DFT results

## Bi2Ba4O9 in P-1, p-type transport
r²SCAN + spin-orbit coupling results
remark: The undoped crystal's own electrons and holes change the coefficient by 10 μV/K or more up to 10¹⁸ per cm³ at 900 K, and the second set's often at heavier doping and lower temperature too. Those values hang on the gap, and on giving electrons and holes the same relaxation time. r2SCAN usually makes a gap too narrow; The holes are so heavy that they may hop rather than move in bands, which the calculation assumes
maximum power factor divided by relaxation time at 600 K: 3.6 ×10¹⁰ W/(m K² s)
maximum power factor divided by relaxation time at 900 K: 4.9 ×10¹⁰ W/(m K² s)